First-principles data

At the PBEsol+DMFT level, ScTiZr6 in P-6m2 shows a largest long-lived d-shell local moment in the paramagnetic state of 0.172 μB, a largest instantaneous d-shell moment m_inst of 1.636 μB and a quasiparticle mass enhancement factor m*/mb of 1.046. At the PBEsol+DMFT level, CrIr7 in Fm-3m (-1.5% biaxial strain in the (111) plane) shows a largest long-lived d-shell local moment in the paramagnetic state of 1.037 μB, a largest instantaneous d-shell moment m_inst of 2.306 μB and a quasiparticle mass enhancement factor m*/mb of 1.382. At the PBEsol+DMFT level, Mn3Pt5 in P2/m (+0.5% biaxial strain in the (001) plane) shows a largest long-lived d-shell local moment in the paramagnetic state of 3.851 μB and a largest instantaneous d-shell moment m_inst of 3.970 μB. At the PBEsol+DMFT level, LiNbS3 in R-3 shows a largest long-lived d-shell local moment in the paramagnetic state of 0.071 μB and a largest instantaneous d-shell moment m_inst of 1.618 μB. According to PBEsol+DMFT, cobalt distannide in I4/mcm (-2.25% uniaxial strain along [001]) has a largest long-lived d-shell local moment in the paramagnetic state of 0.166 μB, a largest instantaneous d-shell moment m_inst of 1.392 μB and a quasiparticle mass enhancement factor m*/mb of 1.350. At the PBEsol+DMFT level, Fe3Al2 in Fdd2 (-2.4% biaxial strain in the (010) plane, other dimensions held) shows a largest long-lived d-shell local moment in the paramagnetic state of 1.058 μB, a largest instantaneous d-shell moment m_inst of 1.987 μB and a quasiparticle mass enhancement factor m*/mb of 2.413. According to PBEsol+DMFT, Ru5Al3 in Cmmm has a largest long-lived d-shell local moment in the paramagnetic state of 1.037 μB and a largest instantaneous d-shell moment m_inst of 1.825 μB. According to PBEsol+DMFT, Ni5Si in C2/m has a largest long-lived d-shell local moment in the paramagnetic state of 0.167 μB, a largest instantaneous d-shell moment m_inst of 1.018 μB and a quasiparticle mass enhancement factor m*/mb of 1.687. According to PBEsol+DMFT, Ti2CrIr2NiAl2 in P-4m2 has a largest long-lived d-shell local moment in the paramagnetic state of 1.515 μB, a largest instantaneous d-shell moment m_inst of 2.409 μB and a quasiparticle mass enhancement factor m*/mb of 2.202. According to PBEsol+DMFT, CoPt4 in I4/mmm (+1.6% biaxial strain in the (001) plane) has a largest long-lived d-shell local moment in the paramagnetic state of 1.370 μB, a largest instantaneous d-shell moment m_inst of 1.812 μB and a quasiparticle mass enhancement factor m*/mb of 2.112. At the PBEsol+DMFT level, Ca2CuRh3 in R-3m shows a largest long-lived d-shell local moment in the paramagnetic state of 0.177 μB, a largest instantaneous d-shell moment m_inst of 1.128 μB and a quasiparticle mass enhancement factor m*/mb of 1.297. At the PBEsol+DMFT level, AgAl2Co4Ni in Cmmm shows a largest long-lived d-shell local moment in the paramagnetic state of 0.674 μB, a largest instantaneous d-shell moment m_inst of 1.510 μB and a quasiparticle mass enhancement factor m*/mb of 2.104.